vdW-DF2 predicts that a Co-on-Pd substitution (Co_Pd) (next to 6 Au, 2 Cr and 4 Pd) in CrPd₃Au₂ (space group P2/m, monoclinic) (1 of 12 replaced) has a density of states within about 0.4 eV of the Fermi level of 0.858 states/eV per atom, a spin polarisation near the Fermi level of -9.72 %, a net spin moment of the cell of 1.877 μB and a largest spin moment on one atom of 3.172 μB. GGA-PBEsol predicts that a Ni-on-Pt substitution (Ni_Pt) in Pt₂Si₃ (space group P6₃/mmc, hexagonal) (1 of 16 replaced) has a density of states within about 0.4 eV of the Fermi level of 0.291 states/eV per atom. GGA-PBEsol predicts that a neutral S-on-Se antisite defect (S_Se) in Ba₂TaS₂Se₂ (space group I4/mmm, tetragonal) (simulation box of 35 atoms) has a density of states within about 0.4 eV of the Fermi level of 0.372 states/eV per atom. r²SCAN+SOC gives SrIn₄Ga₃ (space group P4/mmm, tetragonal) a density of states within about 0.4 eV of the Fermi level of 0.314 states/eV per atom. GGA-PBEsol gives a Sn-on-Ge substitution (Sn_Ge) (9-fold site) in BaPd₆Ge₄ (space group P6̄m2, hexagonal) (1 of 12 replaced) a density of states within about 0.4 eV of the Fermi level of 0.443 states/eV per atom. HSE predicts that Fe substituting for Mo in NbMo2Pt (space group P42/mmc) (1 in 16) has a density of states within about 0.4 eV of the Fermi level of 0.759 states/eV per atom, a spin polarisation near the Fermi level of -0.30 %, a net spin moment of the cell of 1.856 μB and a largest spin moment on one atom of 3.358 μB. GGA-PBEsol predicts that a Ta-on-Hf substitution (Ta_Hf) (site 1 of 2) in Hf₂TiVO₈ (space group Pmmm, orthorhombic) (1 of 6 replaced) has a density of states within about 0.4 eV of the Fermi level of 0.332 states/eV per atom, a spin polarisation near the Fermi level of 77.39 %, a net spin moment of the cell of 3.99 μB and a largest spin moment on one atom of 1.060 μB. TASK gives Mg₁₄NbGa (space group P6̄m2, hexagonal) a density of states within about 0.4 eV of the Fermi level of 0.381 states/eV per atom. HISS predicts that CaPdPtGe₂ (space group I4̄m2, tetragonal) has a density of states within about 0.4 eV of the Fermi level of 0.383 states/eV per atom. GGA-PBEsol predicts that a Gd-on-La substitution (Gd_La) in LaCuO₃ (space group R3̄c, rhombohedral) (1 of 8 replaced) has a density of states within about 0.4 eV of the Fermi level of 0.265 states/eV per atom, a spin polarisation near the Fermi level of -0.21 %, a net spin moment of the cell of 6.973 μB and a largest spin moment on one atom of 6.881 μB. rev-vdW-DF2 predicts that TiSn2Pt2Se10 (space group C2/m) has a density of states within about 0.4 eV of the Fermi level of 0.212 states/eV per atom. GGA-PBEsol predicts that Ir₂CoNiRh₂Al₈ (space group Imm2, orthorhombic) has a density of states within about 0.4 eV of the Fermi level of 0.413 states/eV per atom and an energy of mixing from IrCoRhAl4 and IrNiRhAl4 in the Amm2 structure of 0.649 meV/atom. r²SCAN predicts that Fe substituting for V in VRh (space group P4/mmm) (1 in 16) has a density of states within about 0.4 eV of the Fermi level of 0.967 states/eV per atom, a spin polarisation near the Fermi level of 3.22 %, a net spin moment of the cell of 0.513 μB and a largest spin moment on one atom of 2.556 μB. HSE gives a neutral Al vacancy (V_Al) (12-fold site) in FeAl₂ (space group Fd3̄m, cubic) (simulation box of 24 atoms) a density of states within about 0.4 eV of the Fermi level of 0.392 states/eV per atom. WC predicts that a Mg-on-Ti substitution (Mg_Ti) in Ti₂MoCu (space group P4/mmm, tetragonal) (1 of 16 replaced) has a density of states within about 0.4 eV of the Fermi level of 0.955 states/eV per atom. r²SCAN gives HfTiN (space group P3m1, trigonal) a density of states within about 0.4 eV of the Fermi level of 0.687 states/eV per atom.